Task: estimate the MACE-MPA-0 (machine-learned potential) result for zinc-blende SiGe.
Answer: Hill-averaged shear modulus G_H 42.90 GPa, Young's modulus (Voigt–Reuss–Hill average) 108.2 GPa, elastic modulus C11 115.4 GPa, elastic modulus C12 55.12 GPa, elastic modulus C44 54.34 GPa and Hill-averaged Poisson ratio 0.260